Simulation summary

r²SCAN gives a single niobium impurity atom in Ti35Nb (No. 187) an impurity solution enthalpy of 0.37 eV, a dopant solution enthalpy ΔH_sol at the solid solubility limit of 0.37 eV, an impurity relaxation volume Ω_rel of 1.2 Å^3 and a solute-vacancy binding energy of 0.11 eV. r²SCAN gives a single cobalt impurity atom in W15CoB16 (No. 5) an impurity solution enthalpy of 0.31 eV, a dopant solution enthalpy ΔH_sol at the solid solubility limit of 1.09 eV, an impurity relaxation volume Ω_rel of -3.5 Å^3 and a solute-vacancy binding energy of -0.24 eV. r²SCAN gives a dilute Ca solute in CaY15Si16 (Cmm2) an impurity solution enthalpy of -0.83 eV, a dopant solution enthalpy ΔH_sol at the solid solubility limit of 0.20 eV, an impurity relaxation volume Ω_rel of 2.6 Å^3 and a solute-vacancy binding energy of 0.09 eV. PBEsol predicts that a single gallium impurity atom in Ti16GaSi31 (No. 5) has an impurity solution enthalpy of 0.35 eV, a dopant solution enthalpy ΔH_sol at the solid solubility limit of 0.47 eV, an impurity relaxation volume Ω_rel of 3.3 Å^3 and a solute-vacancy binding energy of 0.29 eV. r²SCAN predicts that a single calcium impurity atom in CaW5B18 (No. 156) (remark: with the Ca on B) has an impurity solution enthalpy of 1.98 eV, a dopant solution enthalpy ΔH_sol at the solid solubility limit of 4.43 eV, an impurity relaxation volume Ω_rel of 7.8 Å^3 and a solute-vacancy binding energy of 1.14 eV. r²SCAN gives a single magnesium impurity atom in MgPd16Si15 (No. 8) an impurity solution enthalpy of -0.62 eV, a dopant solution enthalpy ΔH_sol at the solid solubility limit of 0.14 eV, an impurity relaxation volume Ω_rel of 2.8 Å^3 and a solute-vacancy binding energy of -0.11 eV. r²SCAN gives a single nickel impurity atom in Sc8NiIn23 (No. 123) an impurity solution enthalpy of 0.09 eV, a dopant solution enthalpy ΔH_sol at the solid solubility limit of 0.54 eV, an impurity relaxation volume Ω_rel of -20.5 Å^3 and a solute-vacancy binding energy of 0.04 eV. r²SCAN gives a single niobium impurity atom in Ta24NbW7 (No. 225) (remark: with the Nb on Ta) an impurity solution enthalpy of -0.06 eV, a dopant solution enthalpy ΔH_sol at the solid solubility limit of -0.06 eV and an impurity relaxation volume Ω_rel of -0.1 Å^3. r²SCAN gives a single palladium impurity atom in PdAg40Au15 (No. 1) (remark: with the Pd on Ag) an impurity solution enthalpy of -0.27 eV, a dopant solution enthalpy ΔH_sol at the solid solubility limit of 0.04 eV, an impurity relaxation volume Ω_rel of -2.8 Å^3 and a solute-vacancy binding energy of -0.05 eV. r²SCAN gives a dilute Ni solute in NiCu47Sn16 (Cm) an impurity solution enthalpy of -0.20 eV, a dopant solution enthalpy ΔH_sol at the solid solubility limit of 0.27 eV, an impurity relaxation volume Ω_rel of -2.4 Å^3 and a solute-vacancy binding energy of 0.04 eV. r²SCAN predicts that a single arsenic impurity atom in Y16Rh15As (No. 225) has an impurity solution enthalpy of -1.72 eV, a dopant solution enthalpy ΔH_sol at the solid solubility limit of 1.58 eV, an impurity relaxation volume Ω_rel of 5.3 Å^3 and a solute-vacancy binding energy of 0.28 eV. r²SCAN predicts that a single bismuth impurity atom in Co7Si16Bi (No. 225) has an impurity solution enthalpy of 3.19 eV, a dopant solution enthalpy ΔH_sol at the solid solubility limit of 3.19 eV, an impurity relaxation volume Ω_rel of 14.6 Å^3 and a solute-vacancy binding energy of 1.13 eV.